Calculations on ZrSi$_2$O$_6$ [C222] (lattice parameters set to GeSi$_2$O$_6$ values) with GLLB-SC yield an electron band mass of 0.82 m_0.
With mBJ, we obtain for Mg$_2$CdZnS$_4$ [R$\bar{3}$m] an electron band mass of 0.35 m_0.
With LDA, we obtain for BaSrHfSnO$_6$ [Pmmm] an electron band mass of 0.35 m_0.
With optB88-vdW, we obtain for Ge3Sn3N8 [Pm] (remark: doubtful: the gap is so narrow that the bands may be inverted) an electron band mass of 0.14 m_0.
With PBE+D3(BJ), we obtain for H4ScNF4 [I4/mcm] (at 6 GPa) (remark: doubtful) an electron band mass of 3.16 m_0.
Calculations on InGaSeTe [P$\bar{6}$m2] with LDA (remark: doubtful: the gap is so narrow that the bands may be inverted) yield an electron band mass of 0.05 m_0.
Calculations on Al5P3As2 [R3m] with PBEsol yield an electron band mass of 0.32 m_0.
With r²SCAN, we obtain for BaMg2P2 [P-3m1] (+1.5% biaxial strain in the (0001) plane) an electron band mass of 0.40 m_0.
Calculations on ordered Zn$_{0.25}$Mg$_{0.75}$O [P4mm] with r2SCAN+D3(BJ) yield an electron band mass of 0.34 m_0.
Calculations on LiCrO$_2$ (lithium chromite) [C2/m] with PBEsol+U yield an electron band mass of 1.76 m_0.
With PBE, we obtain for a sheet of ScSbSe3 an electron band mass of 0.21 m_0.
Calculations on chalcopyrite copper aluminium disulphide (-1% uniaxial strain parallel to [100]) with PBE yield an electron band mass of 0.21 m_0. In the lab, unstrained CuAlS2 (I-42d) shows an electron mass of 0.12 m_e (single crystal, exciton reflectivity analysis).
With revTPSS, we obtain for ScBN$_2$ [P3m1] an electron band mass of 0.89 m_0.
Calculations on InPS$_4$ [I$\bar{4}$] with TPSS yield an electron band mass of 0.44 m_0.
With PBEsol, we obtain for Zr$_2$SnPtS$_8$ [C2/c] an electron band mass of 0.74 m_0.
Calculations on BaTe$_2$ (barium ditelluride) [I4/mcm] ((001)-plane biaxial strain: +1%) with r²SCAN yield an electron band mass of 0.38 m_0.